Formula; Space group; Case; Functional; Result; experiment
orthorhombic Zr₂W; Cmmm; -; DFT (PBEsol); "density 10.49 g/cm^3; nearest-neighbor distance averaged over all atoms 2.806 Å; lattice constant a 3.296 Å; length of lattice vector b 14.55 Å; cell length c 4.838 Å; average nearest-neighbor distance at the 14-coordinate Zr site 3.138 Å"; -
monoclinic ordered Mg₀.₂₅Zn₀.₇₅O; Cc; -; DFT (PBEsol); "density 4.981 g/cm^3; nearest-neighbor distance averaged over all atoms 1.968 Å; lattice constant a 6.487 Å; length of lattice vector b 11.24 Å; cell length c 6.120 Å; angle β between the conventional lattice vectors a and c 121.7 deg"; -
cubic Pb₇CaZr₈O₂₄; Pm3̄m; -; DFT (PBE); "density 7.396 g/cm^3; nearest-neighbor distance averaged over all atoms 2.260 Å; lattice constant a 8.362 Å; average nearest-neighbor distance at the 12-coordinate Pb site 2.963 Å"; -
monoclinic CuZn₅O₆; Cm; -; DFT (PBE); "density 5.491 g/cm^3; nearest-neighbor distance averaged over all atoms 1.986 Å; lattice constant a 12.02 Å; length of lattice vector b 3.265 Å; cell length c 7.759 Å; angle β between the conventional lattice vectors a and c 105.0 deg"; -
tetragonal SmMn₂Si₂; I4/mmm; -; DFT (PBEsol); "density 6.713 g/cm^3; nearest-neighbor distance averaged over all atoms 2.480 Å; lattice constant a 3.881 Å; cell length c 10.39 Å; average nearest-neighbor distance at the 16-coordinate Sm site 3.137 Å"; a = 3.99, c = 10.509 Å (ThCr2Si2 type, polycrystal, X-ray diffraction)
Ge2S2SeTe; P3m1; -; PBE+D3(BJ); "density 5.277 g/cm^3; nearest-neighbor distance averaged over all atoms 2.547 Å; lattice constant a 3.485 Å; cell length c 12.45 Å; average nearest-neighbor distance at the 6-coordinate Ge site 2.608 Å"; -
orthorhombic lithium metatantalate; Cmcm; -; DFT (PBEsol); "density 5.606 g/cm^3; nearest-neighbor distance averaged over all atoms 1.903 Å; lattice constant a 6.590 Å; length of lattice vector b 7.525 Å; cell length c 5.636 Å; minimum nearest-neighbour distance for Ta 1.795 Å"; LiTaO3 (R3c): density = 7.454 g/cm³
rhombohedral ScZnGaO₄; R3m; -; DFT (PBEsol); "density 4.980 g/cm^3; nearest-neighbor distance averaged over all atoms 1.991 Å; lattice constant a 3.285 Å; cell length c 26.12 Å; average nearest-neighbor distance at the 6-coordinate Ga site 2.109 Å"; -
Sr2AlTaO6; P4/mmm; -; DFT (r2SCAN); "density 6.588 g/cm^3; nearest-neighbor distance averaged over all atoms 2.084 Å; lattice constant a 3.932 Å; cell length c 7.813 Å; average nearest-neighbor distance at the 6-coordinate Al site 1.959 Å"; -
monoclinic W₃CoGe₂Si₆; C2/m; -; DFT (PBE); "density 9.307 g/cm^3; nearest-neighbor distance averaged over all atoms 2.570 Å; lattice constant a 8.571 Å; length of lattice vector b 3.283 Å; cell length c 12.38 Å; angle β between the conventional lattice vectors a and c 108.8 deg"; -
tetragonal KLaHf₂O₆; I4̄2m; -; DFT (r2SCAN); "density 7.756 g/cm^3; lattice constant a 5.703 Å"; -
cubic caesium lead chloride; -; +0.8% biaxial strain in the (001) plane; DFT (PBE); "density 3.897 g/cm^3; nearest-neighbor distance averaged over all atoms 3.108 Å; shortest bond length from Cs to its first coordination sphere 4.060 Å; longest Cs–neighbour distance in the first coordination sphere 4.081 Å; lattice strain Δd/d0 of the (001) planes -0.256 %"; unstrained CsPbCl3 (cubic perovskite, Pm-3m): density = 4.168 g/cm³ (323 K, X-ray density)